Calculated properties

| compound | theory | remark | thermochemical onset at 0 K [eV] |
|---|---|---|---|
| gas-phase dissociative ionization e⁻ + SiH3(OEt) → SiH3 + OEt⁺ (rearranged) + 2 e⁻ | ωB97M-V//ωB97X-D3(BJ) | not checked against measurements | 10.95 |
| dissociation of an isolated TaO2Br molecule into TaOBr and O⁻ upon capture of a free electron | ωB97M-V//ωB97X-D3(BJ) | not checked against measurements; a ground state's spin is unsure | 5.44 |